First-principles data

Within r2SCAN, niobium at the coincidence interface joining Ru(0001) to bcc Ta(110) (one impurity atom per 0.76 nm², near-coincidence match of 6:5 surface cells, in-plane rotation 19.5°, misfit accommodated by straining the tantalum 0.2% and -1.8%) (remark: not checked against measurements; an idealized interface, with no sites tried inside the Ta) is found to have a segregation energy from a substitutional site in bulk Ru (negative if bound) (most stable site) of -0.18 eV.
Sn at the [0001] Σ13 (31-40) symmetric tilt grain boundary in hcp Ru (Ru substitutional site, 2.5 Å off the boundary plane, 1 solute/0.83 nm²) was studied in r2SCAN (remark: this method missed its lab check), where its segregation energy from a substitutional site in bulk Ru (negative if bound) equals -0.55 eV.